{"formula": "Si(111), with one H on each top Si atom", "case": "recoil ejection of H from the surface, kick along the outward normal to the H atom, which has 1 H-Si bond to the surface and is outermost, 1.15 nm² cell at 0 K", "xc": "r2SCAN", "remark": "Bader's method divides the host's own bonds unreliably", "avg. Bader charge (bonded Si neighbors, pre-kick) [e]": 0.66}